Computed values

Compound  Case  Theory  ¹⁴N isotropic hyperfine coupling constant [MHz]  Axial part b of the ¹⁴N hyperfine interaction (A∥ = a_iso + 2b) [MHz]  e²Qq/h (¹⁴N) [MHz]  Voronoi atomic spin population ρ [electrons]
aluminum nitride  Fe(Al) center, charge -1, spin 2, about Cs symmetry, nucleus: N with 3 Al at 1.84 to 1.85 Å and 1 Fe at 2.04 Å, 2.04 Å from the atom with the most spin, mean of 2 alike  DD-PBE0 on HSE06 geometries  1.80  0.45  -0.10  0.062